Task: estimate the ωB97X-D3(BJ) result for gaseous VO2Br⁻ (doublet, anion of: bromodioxovanadium).
Answer: harmonic wave number ν̃ of vibration 1 of 6 in order of increasing energy 114 cm⁻¹, harmonic wave number ν̃ of vibration 2 of 6 in order of increasing energy 142 cm⁻¹, harmonic wave number ν̃ of vibration 3 of 6 in order of increasing energy 216 cm⁻¹, harmonic wave number ν̃ of vibration 4 of 6 in order of increasing energy 376 cm⁻¹, harmonic wave number ν̃ of vibration 5 of 6 in order of increasing energy 988 cm⁻¹ and harmonic wave number ν̃ of vibration 6 of 6 in order of increasing energy 1021 cm⁻¹

Q: What does r²SCAN ΔSCF on r²SCAN+rVV10 geometries give for a Si atom (bonded to 2 H and I, and to O of the surface) of intact adsorbed SiH2I2 on OH-terminated amorphous Al2O3 (7.2 OH nm⁻²) (adsorbed at a surface density of 0.90 × 10¹⁴ per cm²) (remark: its lab check passed, but had no case like this; one small patch, and a learned potential made the glass; the surface is metastable, as it has a lower form; partly dissociated, with a bond stretched by over 18%; a bond of the surface opens)?
A: The Si 2p3/2 XPS binding energy referred to the vacuum level of the surface before adsorption and calibrated to a single measured peak is 107.18 eV.

Task: estimate the DD-RSH-CAM + a hydrogenic model with r²SCAN's band mass result for Cu_i in diamond-cubic germanium (Fd-3m) (remark: an unsure finite-size correction; a lower state may be missing; spin-orbit coupling matters here, and is left out; too shallow, from the light mass at Γ; less sure for a partly filled d or f shell; this method missed its lab check).
Answer: transition level ε(+1/0) measured from the VBM 0.71 eV and transition level ε(+1/0) measured down from the CBM 0.00 eV
Measurements on Ge (Fd-3m) find a defect level above the valence band of 0.23 eV (for Cu, interstitial Cu, deep donor, level H3, p-type, DLTS).

Task: estimate the r²SCAN-D4/SMD//B3LYP-D4 result for HF2⁻ attack on GeH3-OH in aqueous solution with Ge–O bond cleavage (with 3 extra explicit water molecules and 1 M etchant, via an associative route) (remark: this method missed its lab check).
Answer: ΔGRC relative to isolated reactants (T = 25 °C) 13.4 kJ mol⁻¹, free energy of the adduct intermediate relative to the isolated reactants at 25 °C 18.6 kJ mol⁻¹ and relative free energy of the product complex (PC) at 25 °C, with the sum of the isolated reactants set to zero 7.9 kJ mol⁻¹

Q: What does RPBE give for interstitial O at the coincidence interface of tetragonal MoSi2(110) with TiN(001) (one solute atom per 1.06 nm², matched at 6:12 surface cells, rotated by 1.7°, TiN strained by 2.7% and -3.8%) (remark: the same calculation in r2SCAN missed its lab check; an idealized interface, with no sites tried inside the TiN)?
A: The change in ideal work of separation per segregant atom, Rice-Wang thermodynamic model, segregant on the MoSi2 fracture surface (negative if embrittling) is -1.33 eV.

Task: estimate the DFT (PBEsol) result for Nb6Zn7 (R-3m) (cell and coordinates from the r²SCAN meta-GGA).
Answer: ⟨vF⟩ 2.89 ×10⁵ m/s

Q: What does HSE06 ΔSCF give for the mean line of the regular Si atoms inside the amorphous Al2SiO5 in a stack of Al2SiO5 on GaN(0001) (remark: one small model of the interface)?
A: The Si 2p XPS binding energy from the valence-band edge of GaN, calibrated with one measured peak is 100.52 eV.

Task: estimate the HSE06 ΔSCF on r²SCAN geometries result for an O atom (neighbours Ga at 1.83 Å (which has 4 O), Zn at 1.95 Å (4 O), Zn at 1.95 Å (4 O)) in non-crystalline In–Ga–Zn oxide with [In]:[Ga]:[Zn] = 1:3:2 (defect-free quenched configuration #5) (remark: not checked against measurements; a learned potential made the glass).
Answer: O 1s binding energy relative to the average for oxygen in the defect-free film -0.36 eV

Q: What does DFT (LDA) give for charge-compensated Ga-doped tetragonal Hf0.5Zr0.5O2 (P42/nmc) with Ga on 6.25% of cation sites and vacancies on 1.56% of O sites (+2% biaxial strain relative to the polar phase's (111) plane, lowest-energy orientation for this phase, one Hf15Zr15Ga2O63 SQS cell) (remark: the same calculation in r2SCAN+rVV10 missed its lab check; the tetragonal cell is distorted, and is tetragonal only on average)?
A: The mean static k value at fixed strain is 37.1, the out-of-plane static permittivity at fixed strain, fourfold axis about 55° from the film normal is 32.9, the smallest principal component of the clamped static dielectric tensor is 19.4, the intermediate principal value of the clamped static dielectric tensor is 44.4 and the highest principal static relative permittivity at constant strain is 47.4.

Q: What does r²SCAN-D4//ωB97X-D3(BJ) give for the gas-phase ion-pair formation e⁻ + WF5(NEt2) → WF5⁻ + NEt2⁺ (rearranged) + e⁻ (remark: not checked against measurements)?
A: The 0 K thermochemical limit for the reaction is 6.40 eV.

Task: estimate the r²SCAN on r²SCAN+rVV10 geometries result for a surface Ru atom (bonded to 6 O; 1.1 Å below the surface's top heavy atom; one of 6 alike) of bare RuO2 (110) substrate.
Answer: Ru Bader charge (ground state) 1.76 e and Bader charge on Ru in the core-hole state, including the charge of the hole 1.29 e

Task: estimate the DFT (r2SCAN) result for aluminum nitride (P63mc) (B4 structure, fully relaxed (pure) shear in the (11-20)[0001] system).
Answer: elastic strain energy per atom at a shear strain of 1.4% 0.8 meV/atom, elastic strain energy per atom at a shear strain of 3.5% 4.9 meV/atom, elastic strain energy per atom at a shear strain of 7% 19.6 meV/atom, elastic strain energy per atom at a shear strain of 10.5% 44.0 meV/atom, elastic strain energy per atom at a shear strain of 14% 77.6 meV/atom and elastic strain energy per atom at a shear strain of 17.5% 120.0 meV/atom

Q: What does RPBE//r²SCAN+rVV10 give for the reaction O-H* + O-AlEt2* → (O)2AlEt* + C2H6 (later ligand exchange; following O-H* + AlEt3 → O-AlEt2* + C2H6; the grafted Al is bonded to one O and one OH of the surface) on amorphous SiO2 surface with an OH density of 4.1 nm⁻² (1.45 nm² simulation cell) (remark: not checked against measurements; one patch of a glass that a learned potential made)?
A: The energy of reaction to the separated products is -1.28 eV, the energy change of reaction up to the adsorbed products is -1.04 eV and the desorption energy of the gas-phase product is -0.24 eV.

Q: What does r²SCAN+rVV10//rev-vdW-DF2 give for the bond scission of adsorbed CHOH that gives HCO* and H* on iridium (211) (remark: not checked against measurements)?
A: The ΔE_rxn (species adsorbed separately) is -0.68 eV.

Task: estimate the r²SCAN with HSE06 band edges result for Co_i in cubic STO (Pm-3m) (remark: a lower state may be missing; a further charge may be stable).
Answer: highest stable defect charge state 4 e and lowest stable charge state 0.00 e

Q: What does optB88-vdW//rev-vdW-DF2 give for breakdown of SiCl2N(CH3)2 already adsorbed on Ni/Si-terminated NiSi(111) into N(CH3)2* and SiCl2* (remark: the same calculation in rev-vdW-DF2 missed its lab check)?
A: The intrinsic activation energy of the surface step, from the adsorbed reactant is 0.72 eV.